Calculated properties

Cs2Au2P2S6 (space group C2/m) | r2SCAN+rVV10 | EFG V_zz (Au): -54.0 ×10²¹ V/m² | asymmetry parameter of the electric field gradient at Au: 0.07